Ti₂N (dititanium nitride) (No. 136), anti-rutile-type structure, in tension along [100], other stresses relaxed by r²SCAN → separation of the titanium–nitrogen neighbours most extended by the load at 12.5% applied tensile strain 2.236 Å, separation of the titanium–nitrogen neighbours most extended by the load at 15% applied tensile strain 2.284 Å, separation of the titanium–nitrogen neighbours most extended by the load at 17.5% applied tensile strain 2.336 Å, separation of the titanium–nitrogen neighbours most extended by the load at 20% applied tensile strain 2.395 Å, separation of the titanium–nitrogen neighbours most extended by the load at 22.5% applied tensile strain 2.455 Å, separation of the titanium–nitrogen neighbours most extended by the load at 25% applied tensile strain 2.512 Å